{"compound": "Ru substituting for Al at the Σ5 (310)[001] symmetric tilt grain boundary in L12 Al3Sc", "system": "0.95 solutes per nm² of boundary", "method": "RPBE", "remark": "not checked against measurements", "segregation energy from the same sort of site in bulk Al3Sc (negative if bound) (most stable site) [eV]": -1.41}